Calculations on Cu4O(PO4)2 [Pnma] (evaluated at temperature T = 300 K) with r²SCAN yield a lattice heat conductivity of 1.3 W/m·K, a lattice thermal conductivity κ_pure of isotopically pure material of 1.3 W/m·K, a lattice thermal conductivity κ_L for 100 nm grains of 1.1 W/m·K, a phonon thermal diffusivity D_ph of 0.51 mm²/s, a heat capacity at constant volume (C_v) of 2.54 MJ/(m³ K) and a specific-heat-weighted anharmonic phonon linewidth in percent of frequency of 6.8. Calculations on BeCN2 [Cm] with r2SCAN+rVV10 and r2SCAN yield a stiffness matrix element C44 of 205 GPa, a stiffness matrix element C55 of 67.4 GPa, a stiffness matrix element C66 of 26.2 GPa, a stiffness matrix element C15 of -14.0 GPa, a stiffness matrix element C25 of -45.1 GPa and a stiffness matrix element C35 of -183 GPa. Calculations on Zn2GeO4 [R-3] (evaluated at temperature T = 300 K) with r²SCAN yield a lattice thermal conductivity κ_L in the a direction of 3.7 W/m·K, a LTC along the b-axis of 3.7 W/m·K and a lattice thermal conductivity along the c axis of 7.0 W/m·K. With r²SCAN, we obtain for Mg4P6N12Se [I-43m] (remark: without LO-TO splitting) a highest-frequency Γ mode without LO–TO splitting of 1170 1/cm. With r²SCAN, we obtain for LaHfSbO6 [P312] a specific heat at constant volume at 298 K of 0.323 J/g·K. With r²SCAN, we obtain for SnGeO4 [I41md] a largest squared electromechanical coupling factor for thickness-shear vibration of 0.1 %, a maximum effective transverse piezoelectric stress constant of a clamped thin film of 0.19 C/m2 and a max. energy harvesting FoM of 0.2 GPa. Calculations on Zn2PtO4 [P4322] with r²SCAN yield a centre of the most intense infrared absorption band of 553 1/cm, an intensity of the strongest IR band of 627 km/mol, a total integrated IR intensity of 3350 km/mol and a highest polar LO phonon frequency of 656 1/cm. With r2SCAN+rVV10, we obtain for Ba3LaYS6 [R-3c] (evaluated at temperature T = 300 K) an upper cut-off frequency enclosing 50% of the integrated spectral thermal conductivity κ(ω) for 100 nm grains of 48 1/cm and an upper cut-off frequency enclosing 90% of the integrated spectral thermal conductivity κ(ω) for 100 nm grains of 159 1/cm. With r2SCAN+U, we obtain for BiNiTaO6 [P42nm] (at 300 K) a percentage ratio of third-order to harmonic forces under classical thermal sampling of 15, a four-phonon percentage of the total scattering rate of heat-carrying phonons of 5 and a 100 × κ_C/(κ_P + κ_C) of 5. Calculations on Cs2YbCl4 [I4/mmm] with r2SCAN+rVV10 yield a minimum Yb–Cl interatomic distance of 2.66 angstrom and a minimum Cs–Cl interatomic distance of 3.40 angstrom. Calculations on electrons as charge carriers in Ba3WO6 [R-3] with HSE06 + spin-orbit coupling yield a thermoelectric power at 300 K and a carrier density of 1e+18 cm⁻³ of -603 μV K⁻¹, a thermoelectric power at 300 K and a carrier density of 1e+19 cm⁻³ of -406 μV K⁻¹, a thermoelectric power at 300 K and a carrier density of 1e+20 cm⁻³ of -215 μV K⁻¹ and a thermoelectric power at 300 K and a carrier density of 1e+21 cm⁻³ of -58 μV K⁻¹. Calculations on MgFeCrO4 [P4122] (evaluated at temperature T = 300 K) with r2SCAN+U yield a lattice heat conductivity of 28 W/m·K, a lattice thermal conductivity κ_pure of isotopically pure material of 28 W/m·K, a lattice thermal conductivity κ_L for 100 nm grains of 10 W/m·K, a phonon thermal diffusivity D_ph of 9.6 mm²/s, a heat capacity at constant volume (C_v) of 2.88 MJ/(m³ K) and a specific-heat-weighted anharmonic phonon linewidth in percent of frequency of 0.97.